Computed values

Formula  Case  Functional  Remark  Result
reaction of aqueous OH⁻ with the arsenic-doped oxide model cluster SiF3-OAs(OH)2 that breaks the Si–O bond  extra explicit waters: 3, etchant: 1 M, mechanism: associative, path: alternative to the lowest found  r2SCAN-D4/SMD//B3LYP-D4  this method missed its lab check  Gibbs energy barrier at 25 °C (largest rise from the reactants or any minimum reached first) 53.4 kJ/mol
aqueous cleavage of the B-O bond of [B(OH)3-OSiH3]⁻ (a cluster model of borosilicate glass) by acid hydrolysis with H3O⁺  3 extra explicit H2O, [etchant] = 1 M, dissociative mechanism  DLPNO-CCSD(T)/CBS//B3LYP-D4 plus ωB97M-V/SMD solvation  this method missed its lab check  Gibbs energy barrier at 25 °C (largest rise from the reactants or any minimum reached first) 35.3 kJ/mol; log10 of the Eyring rate per bond in s⁻¹ (25 °C, 1 mol/L of etchant) 6.6
the aqueous cleavage of the Si-O bond of Si(OH)3-OAl(OH)3⁻ (a cluster model of a silicate of Al) by OH⁻  3 further explicit waters, etchant at 1 mol/L, associative path  ωB97M-V/C-PCM//B3LYP-D4  this method missed its lab check; continuum solvation is poor at so high a charge; the metal has fewer neighbors than in many solids, so may react far more easily than its film; the metal may hold too few waters; forms with a further bridge, which can be much lower, were left out  Gibbs energy barrier at 25 °C (largest rise from the reactants or any minimum reached first) 72.6 kJ/mol; log10 of the Eyring rate per bond in s⁻¹ (25 °C, 1 mol/L of etchant) 0.1
cleavage of the Ge-H bond in GeH(GeH3)2-H (Ge cluster model) by aqueous HF2⁻  no further explicit waters, etchant at 1 mol/L, direct path with no adduct  ωB97M-V/C-PCM//B3LYP-D4  this method missed its lab check; with so few waters the separated reactants lie too high, so the etchant seems too reactive; ωB97M-V's barriers for Ge and SiGe are far above those from measured etch rates  Gibbs energy barrier at 25 °C (largest rise from the reactants or any minimum reached first) 125.6 kJ/mol; log10 of the Eyring rate per bond in s⁻¹ (25 °C, 1 mol/L of etchant) -9.2
F⁻-induced Ge–Sn bond scission in the GeSn model cluster GeF3-SnH3 in water  extra explicit waters: 3, etchant: 1 M, mechanism: associative, path: alternative to the lowest found  ωB97M-V/C-PCM//B3LYP-D4  this method missed its lab check; rough, as a constrained structure stands in for a saddle  Gibbs energy barrier at 25 °C (largest rise from the reactants or any minimum reached first) 116.4 kJ/mol
aqueous cleavage of the Hf-N bond of Hf(NH2)3-NHHf(NH2)3 (a cluster model of a nitrogen-rich nitride of Hf) by HF2⁻  3 added explicit waters, c(etchant) = 1 mol/L, via initial addition of the new group to the metal  PBE0-D3(BJ)/SMD//B3LYP-D4  this method missed its lab check; the metal has fewer neighbors than in many solids, so may react far more easily than its film; the metal may hold too few waters; ωB97M-V's barriers on metals are below measured ones; forms with a further bridge, which can be much lower, were left out  Gibbs energy barrier at 25 °C (largest rise from the reactants or any minimum reached first) 48.8 kJ/mol; log10 of the Eyring rate per bond in s⁻¹ (25 °C, 1 mol/L of etchant) 4.2
cleavage of the Ge-H bond in Ge(GeH3)F2-H (Ge cluster model) by aqueous HF2⁻  with 3 extra explicit water molecules and 1 M etchant, via an associative route  LC-ωPBE-D3(BJ)/SMD//B3LYP-D4  this method missed its lab check; ωB97M-V's barriers for Ge and SiGe are far above those from measured etch rates  Gibbs energy barrier at 25 °C (largest rise from the reactants or any minimum reached first) 118.8 kJ/mol; log10 of the Eyring rate per bond in s⁻¹ (25 °C, 1 mol/L of etchant) -8.0
aqueous cleavage of the Si-Si bond of SiH-Si at a corner of a ten-atom cage cut from silicon and capped with H, as on a (111) face (a cluster model of silicon) by water  extra explicit H2O: 3, medium: pure water, mechanism: associative  ωB97M-V/SMD//B3LYP-D4  this method missed its lab check  Gibbs energy barrier at 25 °C (largest rise from the reactants or any minimum reached first) 139.7 kJ/mol; log10 of the Eyring rate per bond in s⁻¹ (25 °C, in pure water) -11.7
splitting of Si(CH3)(OH)2–OSi(OH)3 (a cluster mimicking low-k organosilica) at the Si–O bond by OH⁻ under aqueous conditions  with 3 extra explicit water molecules and 1 M etchant, via an associative route  LC-ωPBE-D3(BJ)/SMD//B3LYP-D4  this method missed its lab check  Gibbs energy barrier at 25 °C (largest rise from the reactants or any minimum reached first) 58.3 kJ/mol; log10 of the Eyring rate per bond in s⁻¹ (25 °C, 1 mol/L of etchant) 2.6
Zr–O bond cleavage in Zr(OH)2F-OZr(OH)3 (a cluster model of ZrO2) by HF together with H3O⁺ in aqueous solution  3 additional explicit water molecules, 1 M preassociated etchant, incoming ligand binds to the metal first  LC-ωPBE-D3(BJ)/SMD//B3LYP-D4  this method missed its lab check; the metal has fewer neighbors than in many solids, so may react far more easily than its film; the metal may hold too few waters; ωB97M-V's barriers on metals are below measured ones; forms with a further bridge, which can be much lower, were left out  Gibbs energy barrier at 25 °C (largest rise from the reactants or any minimum reached first) 57.8 kJ/mol; log10 of the Eyring rate per bond in s⁻¹ (25 °C, 1 mol/L of preassociated etchant) 2.7
rupture of the Si–O bond of Si(OH)2F-OSi(OH)3 (a molecular model of SiO2) by H2PO4⁻-assisted water attack in aqueous medium  extra explicit waters: 3, etchant: 1 M, mechanism: associative, path: alternative to the lowest found  ωB97M-V/C-PCM//B3LYP-D4  this method missed its lab check  Gibbs energy barrier at 25 °C (largest rise from the reactants or any minimum reached first) 73.1 kJ/mol
aqueous-phase hydrolysis of the Ge-Si linkage by water in the GeHF2-SiH3 cluster representing SiGe  extra explicit H2O: 3, medium: pure water, mechanism: associative  PBE0-D3(BJ)/SMD//B3LYP-D4  this method missed its lab check; ωB97M-V's barriers for Ge and SiGe are far above those from measured etch rates  Gibbs energy barrier at 25 °C (largest rise from the reactants or any minimum reached first) 157.6 kJ/mol; log10 of the Eyring rate per bond in s⁻¹ (25 °C, in pure water) -14.8
breaking of the silicon-silicon bond in Si(SiH3)3-SiH3 (a molecular model of silicon) by the HF2⁻ ion in water  with 3 extra explicit water molecules and 1 M etchant, via an associative route  LC-ωPBE-D3(BJ)/SMD//B3LYP-D4  this method missed its lab check  Gibbs energy barrier at 25 °C (largest rise from the reactants or any minimum reached first) 151.5 kJ/mol; log10 of the Eyring rate per bond in s⁻¹ (25 °C, 1 mol/L of etchant) -13.8
the aqueous cleavage of the Zn-O bond of Zn(OH)(H2O)2-OZn(OH)(H2O)2 (a cluster model of an oxide of In, Ga, Zn or Sn, such as IGZO or ITO) by HF2⁻  3 further explicit waters, etchant at 1 mol/L, an alternative to the lowest path found, a path on which the metal first binds the new group  ωB97M-V/C-PCM//B3LYP-D4  this method missed its lab check; the metal has fewer neighbors than in many solids, so may react far more easily than its film; the metal may hold too few waters; ωB97M-V's barriers on metals are below measured ones; forms with a further bridge, which can be much lower, were left out  Gibbs energy barrier at 25 °C (largest rise from the reactants or any minimum reached first) 57.6 kJ/mol
the aqueous cleavage of the Zr-O bond of Zr(OH)3-OZr(OH)3 (a cluster model of ZrO2) by Cl⁻  3 further explicit waters, etchant at 1 mol/L, a path on which the metal first binds the new group  ωB97M-V/C-PCM//B3LYP-D4  this method missed its lab check; the metal has fewer neighbors than in many solids, so may react far more easily than its film; the metal may hold too few waters; ωB97M-V's barriers on metals are below measured ones; forms with a further bridge, which can be much lower, were left out  Gibbs energy barrier at 25 °C (largest rise from the reactants or any minimum reached first) 61.1 kJ/mol; log10 of the Eyring rate per bond in s⁻¹ (25 °C, 1 mol/L of etchant) 2.1
acid hydrolysis of the Nb–O bond in the Nb2O5 cluster model NbO(OH)2-ONbO(OH)2 by aqueous H3O⁺  with 3 extra water molecules treated explicitly, 1 mol L⁻¹ etchant, via hydrolysis  LC-ωPBE-D3(BJ)/SMD//B3LYP-D4  this method missed its lab check; rough, as its top isn't a saddle; the metal has fewer neighbors than in many solids, so may react far more easily than its film; the metal may hold too few waters; ωB97M-V's barriers on metals are below measured ones; forms with a further bridge, which can be much lower, were left out  Gibbs energy barrier at 25 °C (largest rise from the reactants or any minimum reached first) 49.7 kJ/mol; log10 of the Eyring rate per bond in s⁻¹ (25 °C, 1 mol/L of etchant) 4.1